Computed values

At the r2SCAN level, H diffusion along the coincidence interface of Mo(110) with Ti(0001) (matched at 15:14 surface cells, rotated by 0.4°, Ti strained by 1.4% and -0.6%) (remark: this method missed its lab check; an idealized interface; the defect probably lies lower away from the interface; a lower structure of the clean boundary exists) shows a H_i migration barrier, [-111] direction of 0.45 eV and a H_i migration barrier, [1-12] direction of 0.34 eV.

According to detailed balance with unit sticking on optB88-vdW//rev-vdW-DF2, Al(Me-amd)(C<sub>2</sub>H<sub>5</sub>)<sub>2</sub>* on mixed Al/Ru-terminated RuAl(110) (Me-amd: N,N'-dimethylacetamidinate) (remark: the same calculation in rev-vdW-DF2 missed its lab check on binding energies) has a desorption rate constant at 200 °C, log10(k/s⁻¹) of -2.4, a desorption rate constant at 300 °C, log10(k/s⁻¹) of 1.8 and a desorption rate constant at 400 °C, log10(k/s⁻¹) of 4.8.

According to r2SCAN, B-doped InAs (F-43m, 2.8×10²⁰ cm⁻³, 1.56% of In sites substituted) (neutral impurity under periodic boundary conditions, site-symmetry group -43m, cell constrained to the undoped r2SCAN+rVV10 lattice) (remark: not checked against measurements) has an average first-shell distance around boron of 2.190 angstrom, a B displacement from the substitutional site of 0.00 angstrom and a mean NN distance d<sub>NN</sub> of the replaced atom (undoped host) of 2.634 angstrom.

According to ωB97X-D3(BJ), gaseous Hf(NHSiH2NHSiH2(cyclo[C(CH3)CHCHCHCH]))(MeCp)(CH3)2 has a dipole moment of 1.34 D.

According to r²SCAN+rVV10, the band of the O-H stretch of weakly hydrogen-bonded OH bonded to Si (the lower in wavenumber of 2 such; 4 modes per cell) at the reacting site after the step O-MoOCl3* + NH3 → O-MoOCl2(NH2)* + HCl (earlier: MoOCl4 binds at O-H and loses Cl as HCl) on low-cristobalite SiO<sub>2</sub>(101) (single-silanol coverage: 4.9 nm⁻²) (supercell cross-section 1.6 nm²) (remark: the product may have lower forms) has a ⟨d⟩ of the stretching bonds of 0.968 angstrom, a Cartesian spring constant between the bonded atoms along the internuclear axis of 47.1 eV/Å² and a hydrogen-bond length from H to Cl or O of 2.35 angstrom.

According to HSE06 on r²SCAN geometries, an O atom (bonded to 2 In and 2 Zn; 2.91 Å from the defect) at an O vacancy with one H 4.4 Å away (charge -1; as H on metal; the missing O was bonded to 3 In; the metals nearest to the vacant site are In at 1.5 Å, In at 2.2 Å, Ga at 2.5 Å, In at 2.7 Å and In at 3.5 Å) in a-InGaZnO (In:Ga:Zn = 3:1:2) (remark: such values missed their lab check; a learned potential made the glass; it may ionize in a larger cell; metals trap two of the electrons, and in HSE06 such forms are almost never as stable as charge +1; includes a lasting rearrangement of the glass) has an electric quadrupole coupling constant C_Q of the O-17 nucleus of -2.24 MHz.

According to r²SCAN+rVV10//rev-vdW-DF2, the reaction SiH4* → SiH3* + H* on Ni/Si-terminated NiSi(111) precovered with 1.3 iPr-amd per nm² (1.54 nm² cell, iPr-amd: N,N'-diisopropylacetamidinate) (remark: not checked against measurements; an adsorbed state may be short-lived) has an energy change of the surface reaction, each species adsorbed on its own of -1.26 eV.

At the PBEsol ΔSCF on r²SCAN+rVV10 geometries level, a surface Ta atom (bonded to 10 Ta, and to N of the adsorbate; level with the adsorbate-free surface's top heavy atom; one of 2 alike) beside the adsorbed product of the step NH3 → NH2* + H* (NH3 dissociates at a bond to H) on pristine tantalum (110) substrate (adsorption density 0.81 nm⁻²) (remark: the product may have lower forms) shows an E<sub>B</sub>(Ta 4f7/2) (E<sub>F</sub> = 0, calibrated to one experimental line) of 22.05 eV and a Ta 4f7/2 relative binding energy (substrate line set to zero) of 0.48 eV.

At the LC-ωPBE-D3(BJ)/SMD//B3LYP-D4 level, aqueous-phase scission of the yttrium–oxygen bond in YCl<sub>2</sub>(H<sub>2</sub>O)-OY(OH)<sub>2</sub>(H<sub>2</sub>O) (a molecular model for Y<sub>2</sub>O<sub>3</sub>) by the F⁻ ion (3 additional explicit waters, etchant concentration 1 mol/L, via initial coordination of the entering group to the metal) (remark: this method missed its lab check; the metal has fewer neighbors than in many solids, so may react far more easily than its film; the metal may hold too few waters; ωB97M-V's barriers on metals are below measured ones; forms with a further bridge, which can be much lower, were left out) shows a log10 of the reaction rate per bond in 1/s from the Eyring equation at 25 °C with 1 M etchant of 3.9.

According to r2SCAN, an O vacancy with 2 N in place of 2 O beside it near the interface of Al2SiO5 on GaN(0001) (0.8 Å into the amorphous Al2SiO5 from interface 1, the Ga face, (0001), of GaN against Al2SiO5) (remark: one site in one model; a lower structure may be missing; involves a charge at which two N have bonded as N2 or its anion; the defect moves or rebonds away from this site; includes a wider rearrangement of the stack; an unsure charge correction; not checked against measurements) has a ΔE<sub>rxn</sub> for passivation against N<sub>2</sub> and O<sub>2</sub> molecules at a mid-gap E<sub>F</sub> of GaN (negative exothermic) of 7.76 eV.

According to PBEsol on r²SCAN geometries, Fe on the Ru site in Ru<sub>2</sub>Al<sub>3</sub> (No. 139) (rich limits from the elemental reference phases or the onset of spontaneous vacancy formation, neglecting secondary compound phases) (remark: not checked against measurements) has a dissolution energy of Fe from bulk Fe (Ru-rich) of 1.20 eV and a dissolution energy of Fe from bulk Fe (Al-rich) of -0.47 eV.

According to HSE06 + transition-state theory with a kT/h prefactor, a Si dangling bond backed by two Si and one Ge near the interface of the HfO<sub>2</sub>/SiO<sub>2</sub> stack on Si<sub>0.75</sub>Ge<sub>0.25</sub>(001) strained to Si (0.4 Å into the Si0.75Ge0.25 from interface 1, the upper (001) face of Si0.75Ge0.25 against SiO2, total charge 0, reaction: Si-H + HF → Si-F + H2) (remark: one path at one site in one model; the molecule starts bonded to another atom; not checked against measurements) has a lg(k<sub>f</sub>/s⁻¹), ZPE-corrected, at 125 °C of -15.2 and a lg(k<sub>f</sub>/s⁻¹), ZPE-corrected, at 400 °C of -3.5.